{"compound": "amorphous SiO2 surface with an OH density of 4.1 nm⁻²", "system": "reaction O-[C3H9Si]* + RuCpEt(CO)2 → O-Ru(C5H5)(CO)2* + [C3H9Si]Et (RuCpEt(CO)2 = dicarbonyl(cyclopentadienyl)(ethyl)ruthenium) at a full inhibitor layer of (dimethylamino)trimethylsilane (bound by SiMe3(NMe2) + H* → SiC3H9* + C2H7N; 2.8 per nm²), less one molecule per cell,, 1.45 nm² periodic slab, gas held at 10 Pa", "method": "transition-state theory on ωB97M-V//r2SCAN+rVV10", "remark": "not checked against measurements; from a constrained structure, not a true saddle; one patch of a glass that a learned potential made; the final products' energy is unknown; the slab has a lower form; with estimated vibrations", "log10 of the site-normalized net reaction rate in s⁻¹ at 150 °C, with competing channels neglected": -51.4, "log10 of the site-normalized net reaction rate in s⁻¹ at 250 °C, with competing channels neglected": -41.8, "log10 of the site-normalized net reaction rate in s⁻¹ at 350 °C, with competing channels neglected": -35.3}
{"compound": "amorphous Si3N4 with 4.3×10¹⁴ cm⁻² NH2 and 4.3×10¹⁴ cm⁻² NH", "system": "reaction N-H* + MoCl5 → N-MoCl4* + HCl at a full inhibitor layer of 1,2-ethanedithiol (bound by ethanedithiol + NH2* → C2H5S2* + NH3; 3.4 per nm²), less one molecule per cell,, 1.16 nm² periodic slab, gas held at 10 Pa", "method": "transition-state theory on optB88-vdW//r2SCAN+rVV10", "remark": "not checked against measurements; an unconfirmed saddle; its edge-sharing tetrahedra may be unusually reactive; one patch of a glass that a learned potential made; the reference layer relaxed to a lower form; the separated products may be too high; the slab has a lower form; with estimated vibrations", "log10 of the site-normalized net reaction rate in s⁻¹ at 250 °C, with competing channels neglected": -1.1, "log10 of the site-normalized net reaction rate in s⁻¹ at 400 °C, with competing channels neglected": -1.2, "log10 of the site-normalized net reaction rate in s⁻¹ at 550 °C, with competing channels neglected": -1.3}